Calculated properties

DFT (r2SCAN) run on trigonal CdZn2Hg3S3Se3 (space group P31m) finished: a-axis length = 7.187 Å, unit-cell edge length c = 6.782 Å, crystal density = 6.448 g/cm^3, average nearest-neighbor distance = 2.458 Å, closest atom–atom distance = 2.329 Å